Computed values

Lu2BiSbO6 (R3, no. 146)
functional: DSH
computed bandgap energy: 5.43 eV